Calculated properties

Formula; Case; Theory; Remark; Zn 2p3/2 chemical shift referenced to the substrate's own Zn 2p3/2 line [eV]; Initial-state term of ΔE_B(Zn 2p3/2) relative to the substrate line [eV]
(0001)-oriented wurtzite-phase ZnO, surface-hydroxylated to 5.6 bridging OH groups/nm²; "surface Zn atom (bonded to 4 O; 1.2 Å below the adsorbate-free surface's top heavy atom; one of 3 alike) beside reacted B2H6 (rearranged), coverage 0.92 per nm²"; r2SCAN ΔSCF on r2SCAN+rVV10 geometries; "its lab check passed, but had no case like this; the slab has an unscreened polarization field; the slab's own field lowers the top's lines by roughly 0.2 eV against the substrate's; other products may be lower"; 0.48; 0.28